## cubic GaAs, C at an interstitial site, charge 0, spin 1, about Cs symmetry, nucleus: As with 4 Ga at 2.43 to 2.45 Å, 3.48 Å from the atom with the most spin, mean of 4 alike
DD-PBE0 on HSE06 geometries results
remark: the isotropic part lacks core polarization
A_iso(⁷⁵As): 32.6 MHz
⁷⁵As dipolar hyperfine coupling A_dip (A∥ = A_iso + 2A_dip): 5.36 MHz